Simulation summary

MgZrTeO6 [P312, trigonal], +3% biaxial strain in the (11-20) plane, other dimensions held; TM; energy relative to the unstrained cell: 14.98 meV/atom; mean in-plane stress, positive in tension: 6.533 GPa
thallium scandium fluoride (TlScF6) [R-3, rhombohedral], at 5 GPa; r2SCAN meta-GGA (remark: without LO-TO splitting); top optical phonon: 585 cm-1